First-principles data

Q: What does derived from a calculation of effective masses (r2SCAN on HSE06+D3's structure, without spin-orbit coupling) give for Lu$_{2}$CBr$_{2}$ (P-3m1)?
A: The limited DOS mass of electrons calculated with r2SCAN is 1.44 mₑ.